[DFT (r2SCAN)] Al1 As1 S1 Zn1 in R3m, No. 160: theoretical density = 3.89 g/cm³, energy above the lowest-energy combination of other phases = 3 meV per atom, cohesion energy = 3.52 eV atom⁻¹
[DFT (r2SCAN)] β-MoSi2 in P6222: theoretical density = 6.33 g/cm³, energy above the lowest-energy combination of other phases = 30 meV per atom, cohesion energy = 5.43 eV atom⁻¹; vs lab value: density 6.32 g/cm³ (β, CrSi2 type)
[OFR2] Al6 Au1 Sr1 in P4/mmm, No. 123: theoretical density = 4.59 g/cm³, DOS at the Fermi level = 0.23 per eV per atom
[DFT (r2SCAN)] CuAl2-type Fe2B: theoretical density = 7.42 g/cm³, energy above the lowest-energy combination of other phases = -28 meV per atom, cohesion energy = 5.41 eV atom⁻¹, DOS at the Fermi level = 0.51 per eV per atom; vs lab value: density 7.43 g/cm³
[r2SCAN+rVV10] β-Na2S2 in P63/mmc, No. 194: theoretical density = 2.14 g/cm³, energy above the lowest-energy combination of other phases = -17 meV per atom, cohesion energy = 3.12 eV atom⁻¹; vs lab value: density 2.05 g/cm³ (β, Li2O2 type)
[DFT (r2SCAN)] Sr3P6O6N8 in P-3: theoretical density = 3.91 g/cm³, energy above the lowest-energy combination of other phases = -21 meV per atom, cohesion energy = 5.31 eV atom⁻¹
[DFT (r2SCAN)] As2 Mn1 Mo1 in P21/m, No. 11: theoretical density = 7.52 g/cm³, energy above the lowest-energy combination of other phases = 11 meV per atom, cohesion energy = 4.02 eV atom⁻¹, DOS at the Fermi level = 0.20 per eV per atom
[r2SCAN+rVV10] ScBr2Cl in C2/m: theoretical density = 3.43 g/cm³, energy above the lowest-energy combination of other phases = 6 meV per atom, cohesion energy = 4.26 eV atom⁻¹
[DFT (r2SCAN)] alpha-AlF3 in R-3c, No. 167: theoretical density = 3.24 g/cm³, energy above the lowest-energy combination of other phases = -3833 meV per atom, cohesion energy = 5.43 eV atom⁻¹; vs lab value: density 3.07 g/cm³ (288 to 298 K), cohesive energy 5.35 eV per atom (heats of formation)
[DFT (r2SCAN)] double perovskite Ba2MnWO6 in Fm-3m: theoretical density = 7.33 g/cm³, energy above the lowest-energy combination of other phases = -51 meV per atom, cohesion energy = 6.03 eV atom⁻¹
[DFT (r2SCAN)] LaPt2Ga5 in Immm: theoretical density = 9.78 g/cm³, energy above the lowest-energy combination of other phases = 47 meV per atom, cohesion energy = 4.45 eV atom⁻¹, DOS at the Fermi level = 0.28 per eV per atom
[r2SCAN+rVV10] As3 In4 P1 in P-43m, No. 215: theoretical density = 5.41 g/cm³, energy above the lowest-energy combination of other phases = 3 meV per atom, cohesion energy = 3.27 eV atom⁻¹
[DFT (r2SCAN)] Sc6Se5 in C2/m: theoretical density = 4.72 g/cm³, energy above the lowest-energy combination of other phases = 58 meV per atom, cohesion energy = 4.96 eV atom⁻¹, DOS at the Fermi level = 0.56 per eV per atom
[r2SCAN+rVV10] K1 P1 S4 Sr1 in Pnma, No. 62: theoretical density = 2.63 g/cm³, energy above the lowest-energy combination of other phases = -17 meV per atom, cohesion energy = 4.05 eV atom⁻¹
[DFT (r2SCAN)] K1 N1 O3 Si2 in P6322, No. 182: theoretical density = 2.71 g/cm³, energy above the lowest-energy combination of other phases = 14 meV per atom, cohesion energy = 5.76 eV atom⁻¹
[DFT (r2SCAN)] Cd1 Cs1 Na1 S2 in I-4m2, No. 119: theoretical density = 3.93 g/cm³, energy above the lowest-energy combination of other phases = 6 meV per atom, cohesion energy = 2.90 eV atom⁻¹
[DFT (r2SCAN)] ScBC in Cmcm: theoretical density = 3.48 g/cm³, energy above the lowest-energy combination of other phases = 80 meV per atom, cohesion energy = 6.57 eV atom⁻¹, DOS at the Fermi level = 0.17 per eV per atom
[DFT (r2SCAN)] B2 Fe1 Mn1 in P21/m, No. 11: theoretical density = 6.67 g/cm³, energy above the lowest-energy combination of other phases = 23 meV per atom, cohesion energy = 5.43 eV atom⁻¹, DOS at the Fermi level = 0.41 per eV per atom
[DFT (r2SCAN)] Gd3 In1 O6 in R-3, No. 148: theoretical density = 7.53 g/cm³, energy above the lowest-energy combination of other phases = 8 meV per atom, cohesion energy = 6.40 eV atom⁻¹
[DFT (r2SCAN)] TaMnAl in Imma: theoretical density = 9.72 g/cm³, energy above the lowest-energy combination of other phases = -23 meV per atom, cohesion energy = 5.24 eV atom⁻¹, DOS at the Fermi level = 0.25 per eV per atom
[DFT (r2SCAN)] Mo3Ir in Pm-3n: theoretical density = 13.01 g/cm³, energy above the lowest-energy combination of other phases = 75 meV per atom, cohesion energy = 6.10 eV atom⁻¹, DOS at the Fermi level = 1.10 per eV per atom
[DFT (r2SCAN)] Mn2VGe in Fm-3m: theoretical density = 6.95 g/cm³, energy above the lowest-energy combination of other phases = 1 meV per atom, cohesion energy = 3.99 eV atom⁻¹, DOS at the Fermi level = 0.24 per eV per atom
[r2SCAN+rVV10] Na3LiS4 in P-6m2: theoretical density = 2.07 g/cm³, energy above the lowest-energy combination of other phases = 35 meV per atom, cohesion energy = 3.18 eV atom⁻¹
[DFT (r2SCAN)] KMgH3 in Pm-3m: theoretical density = 1.74 g/cm³, energy above the lowest-energy combination of other phases = -17 meV per atom, cohesion energy = 2.28 eV atom⁻¹